DFT results

Formula; Symmetry; Case; Method; Remark; Result
V2ZrTiN4; Pmm2; -; PET-OMat-S (machine-learned potential); -; volume per atom 10.0 A^3/atom
Cs2SiCl2F4; I4/mmm; -; DFT-PBEsol; -; volume per atom 22.4 A^3/atom
Li2Be2SiS; P4mm; -; RPBE; doubtful: it includes the strain energy of another functional's geometry; formation enthalpy -0.35 eV atom⁻¹
cubic perovskite BaMoO3; Pm-3m; under biaxial strain of +2% in the (110) plane; MACE-MPA-0 (machine-learned potential); -; volume per atom 14.6 A^3/atom